With r2SCAN, we obtain for YCo4Al (P-6m2) a shear modulus of 61.7 GPa, an elastic modulus of 161 GPa, a Poisson's ratio σ of 0.30, a D_calc of 6.83 g/cm^3, a bulk modulus (K) of 135 GPa and a Ranganathan–Ostoja-Starzewski anisotropy index of 0.17.
Calculations on Ca5Sn2As6 (Pbam) with r²SCAN+rVV10 yield an average Bader volume of Ca of 14.4 Å³, an average Bader volume of Sn of 23.2 Å³ and an average Bader volume of As of 35.3 Å³.
With r²SCAN+U, we obtain for Mg6NiCrO8 (P4/mmm) an E_form of -2.64 eV per atom.
With r2SCAN, we obtain for LaMnFeGe2 (I-4m2) an E_form of -0.53 eV per atom.
Calculations on CuZnIrO4 (Imma) with r²SCAN+U yield an ωp of 0.49 eV, a root-mean-square Fermi velocity of 1.36 ×10⁵ m/s, a resistivity–mean free path product (ρλ) of 308 ×10⁻¹⁶ Ω m², a minimum unscreened plasma frequency of 0.17 eV, a ħω_p (max) of 0.80 eV and a product of bulk resistivity and mean free path (ρ0λ) along the optimal axis of 129 ×10⁻¹⁶ Ω m².
Calculations on Sr11Au4In9 (Cmmm) with r2SCAN yield a nearest-neighbour In–In distance of 3.08 Å, a dNN(Sr–Au) of 3.08 Å, a dNN(Au–In) of 3.14 Å and a dNN(Sr–In) of 3.47 Å.
With r2SCAN, we obtain for Sr2HCl2F (P-4m2) an atomic volume of 19.7 A^3/atom.
With r²SCAN+U, we obtain for SrVF4 (C2/c) a bulk modulus K of 70 GPa.